DFT results

Q: What does DFT (LDA) give for a (11-20) slab of rhombohedral Zn5S3Se2 in #160 (film 3.8 angstroms in thickness)?
A: The electron affinity (EA) is 3.41 eV.

Q: What does hybrid DFT (HSE06) give for a sheet of Bi2Se3 (under +1% of biaxial strain in its plane)?
A: The electron affinity (EA) is 5.16 eV.

Experiment gives InN (P63mc) an electron affinity of 5.8 eV (approximate value).
Task: estimate the TPSS result for a (10-10) slab of hexagonal indium(III) nitride (film 12.3 angstroms in thickness).
Answer: electron affinity (EA) 4.78 eV

Q: What does DFT (PBEsol) give for the (11-20) surface of Li4AuCuSb2 in R3m (9.0 Å film)?
A: The electron affinity (EA) is 3.33 eV.

Q: What does hybrid DFT (HSE06) give for a nanosheet of monoclinic BiSb3Se2Te4 in #8 (3 ML) (remark: doubtful)?
A: The electron affinity (EA) is 4.39 eV.

Q: What does PW91 give for a (1 1 0) slab of orthorhombic Zn3SO2 in #36 (film 10.4 angstroms in thickness)?
A: The electron affinity (EA) is 4.80 eV.

Q: What does DFT (r2SCAN) give for a (0 0 1) slab of monoclinic GeSiO4 in #13 (film 4.7 angstroms in thickness)?
A: The electron affinity (EA) is 3.55 eV.

Task: estimate the rev-vdW-DF2 result for a (0 1 0) slab of monoclinic Ga5P4As in #8 (film 7.9 angstroms in thickness).
Answer: electron affinity (EA) 4.11 eV